Simulation summary

CaHf$_{3}$Pd$_{12}$ (P4/mmm), W at the Hf position (site 1 of 2), 1 out of 6; r²SCAN+SOC (remark: doubtful: it includes the strain energy of another functional's geometry); substitution energy E$_{sub}$ 4.05 eV
La4Bi2AsN2 (C2/m), (010) surface, 8.3 Å film; r2SCAN; calculated band gap E$_{g}$ 0.16 eV